* hydroxylated monoclinic ZrO2(-111), with 2.3 terminal OH, 2.3 bridging OH and 2.3 H2O per nm², reaction O-H* + ZnEt2 → O-ZnEt* + C2H6 (first ligand exchange), 1.33 nm² cell: r2SCAN+rVV10 (remark: other bonds change too) length of the newly formed Zn-O bond in the product 1.87 angstrom